Simulation summary

## LiPb2CeS4 (P2/m)
HSE results
computed smallest valence-to-conduction band separation at the same k-point: 2.20 eV

## KSbF6 (P42/mcm)
HSE results
computed smallest valence-to-conduction band separation at the same k-point: 7.72 eV
computed Eg (with SOC): 7.72 eV
computed Eg^dir (with SOC): 7.72 eV

## Ag3BiF8 (P2)
HSE results
computed smallest valence-to-conduction band separation at the same k-point: 0.57 eV

## ZnVAsO6 (P-31c, trigonal)
r²SCAN results
computed smallest valence-to-conduction band separation at the same k-point: 1.79 eV

## ScMgRhSn (F-43m, cubic)
HSE results
computed smallest valence-to-conduction band separation at the same k-point: 1.39 eV
computed Eg (with SOC): 0.53 eV
computed Eg^dir (with SOC): 1.37 eV

## La3MnAlSe7 (P63)
HSE results
computed smallest valence-to-conduction band separation at the same k-point: 2.92 eV

## MnV3Sb2(PO4)6 (P1, triclinic)
HSE results
computed smallest valence-to-conduction band separation at the same k-point: 1.71 eV
computed Eg (with SOC): 1.69 eV

## RbLiCoO3 (Cmcm, orthorhombic)
r2SCAN+U results
computed smallest valence-to-conduction band separation at the same k-point: 0.63 eV

## Ca2Mn2Si4O11(OH)4·2H2O (C2, monoclinic)
HSE results
computed smallest valence-to-conduction band separation at the same k-point: 3.19 eV

## Ba2ZrSeS3 (Immm, orthorhombic)
HSE results
computed smallest valence-to-conduction band separation at the same k-point: 1.37 eV
computed Eg (with SOC): 1.24 eV

## Na2LiCdCl5 (Cmc2_1, orthorhombic)
r²SCAN results
computed smallest valence-to-conduction band separation at the same k-point: 4.57 eV

## RhAsS4 (C2/m, monoclinic)
r2SCAN+rVV10 results
computed smallest valence-to-conduction band separation at the same k-point: 1.25 eV

## SrSn2Se3 (Immm)
HSE results
computed smallest valence-to-conduction band separation at the same k-point: 1.10 eV
computed Eg (with SOC): 0.88 eV
computed Eg^dir (with SOC): 0.94 eV

## RbKPaO4 (I4mm, tetragonal)
HSE results
computed smallest valence-to-conduction band separation at the same k-point: 1.03 eV

## CsRbGeSeS2 (C2/m, monoclinic)
r2SCAN+rVV10 results
computed smallest valence-to-conduction band separation at the same k-point: 2.48 eV

## In2(O2)F6 (Fmmm, orthorhombic)
HSE results
computed smallest valence-to-conduction band separation at the same k-point: 4.28 eV